Task: estimate the HSE06 hybrid DFT result for YAgSeS (No. 4).
Answer: theoretical band gap 1.94 eV

Q: What does r2SCAN+rVV10 shifted to the HSE06 gap give for ordered CuBr<sub>1.5</sub>Cl<sub>0.5</sub> (No. 12)?
A: The refractive index in the long-wavelength limit is 2.25, the high-frequency relative permittivity is 5.08, the 589 nm refractive index is 2.75, the optical birefringence (λ → ∞) is 0.624, the double refraction for 589 nm light is 1.384 and the E<sub>onset</sub> (direct absorption, α = 1/μm) is 2.19 eV.

Q: What does r2SCAN meta-GGA give for Ba<sub>2</sub>Ru<sub>2</sub>Si<sub>2</sub>C (No. 12)?
A: The ⟨q<sub>Bader</sub>⟩(Ba) is 1.26 e, the ⟨q<sub>Bader</sub>⟩(Ru) is -0.67 e, the ⟨q<sub>Bader</sub>⟩(Si) is -0.14 e and the ⟨q<sub>Bader</sub>⟩(C) is -0.92 e.

Task: estimate the r2SCAN meta-GGA result for V2Ru3In (P4/mmm).
Answer: absorption cross section per unit volume of a small sphere in water from 400 to 700 nm 7.1 μm²/μm³ and absorption cross section per unit volume of a small sphere in water from 700 to 1350 nm 2.6 μm²/μm³

Q: What does r2SCAN + SOC give for Mg<sub>2</sub>Ru<sub>2</sub>Ga (No. 127)?
A: The MAE/V is 1.85 MJ/m³, the magnetocrystalline anisotropy (MCA) is 0.48 meV per magnetic atom, the magnetic anisotropy field H<sub>K</sub> is 23 T, the hardness parameter κ is 7.45, the theoretical maximum energy product is 8 kJ/m³ and the spin magnetisation is 0.20 T.

Q: What does r2SCAN meta-GGA give for La<sub>2</sub>Mg<sub>15</sub>Al<sub>2</sub> (No. 166)?
A: The imaginary part of the interband dielectric function at 0.5 eV is 86, the imaginary part of the interband dielectric function at 0.75 eV is 61, the imaginary part of the interband dielectric function at 1 eV is 61, the imaginary part of the interband dielectric function at 1.25 eV is 60, the imaginary part of the interband dielectric function at 1.5 eV is 53 and the imaginary part of the interband dielectric function at 2 eV is 23.

Task: estimate the r2SCAN meta-GGA result for ZrIr<sub>4</sub>Zn<sub>2</sub>Ge (No. 123).
Answer: atomic volume 14.7 A^3/atom

Q: What does HSE06 hybrid DFT give for BaCaAu2P2 (P-3m1)?
A: The theoretical E<sub>g</sub>^SOC is 0.00 eV.

Task: estimate the r2SCAN meta-GGA result for ScAlGe (Cmcm).
Answer: imaginary part of the interband dielectric function at 3 eV 18 and imaginary part of the interband dielectric function at 5 eV 12

Task: estimate the HSE06 hybrid DFT result for LiB<sub>2</sub>PO<sub>6</sub> (No. 15).
Answer: theoretical band gap 8.90 eV

Task: estimate the r2SCAN+U shifted to the HSE06 gap result for Li2InCrO4 (I-4m2).
Answer: refractive index in the long-wavelength limit 1.95, high-frequency relative permittivity 3.80, 589 nm refractive index 1.99, optical birefringence (λ → ∞) 0.004, double refraction for 589 nm light 0.002 and Abbe coefficient 34

Task: estimate the r2SCAN+rVV10 result for Y<sub>4</sub>NBr<sub>3</sub>Cl<sub>2</sub> (No. 12).
Answer: Cl quadrupolar coupling constant C<sub>Q</sub> (absolute value) 3.34 MHz and position of the highest-frequency peak in the chlorine NQR spectrum 1.86 MHz

Q: What does r2SCAN+rVV10 give for TlAgGeSe<sub>3</sub> (No. 11)?
A: The atomic volume is 26.5 A^3/atom.

Q: What does r2SCAN+rVV10 give for Hg<sub>2</sub>In<sub>2</sub>ZrCl<sub>6</sub> (No. 12)?
A: The Hg 5d orbital occupancy per atom is 10, the occupied Hg 5d band center relative to the valence band maximum is -5.51 eV, the In 5s orbital occupancy per atom is 1.9, the occupied In 5s band center relative to the valence band maximum is -3.16 eV, the In 5p orbital occupancy per atom is 1.0 and the Zr 4d orbital occupancy per atom is 2.4.

Q: What does r2SCAN meta-GGA give for RuIrZnSn (F-43m)?
A: The unscreened plasma frequency is 6.14 eV, the rms Fermi velocity ⟨v_F²⟩^(1/2) is 9.20 ×10⁵ m/s and the electrical resistivity times electron MFP is 12.1 ×10⁻¹⁶ Ω m².

Task: estimate the r2SCAN meta-GGA result for the 121Sb Mössbauer spectrum of Hf3ZrC2Sb2 (P3m1).
Answer: mean isomer shift δ with respect to InSb 0.49 mm/s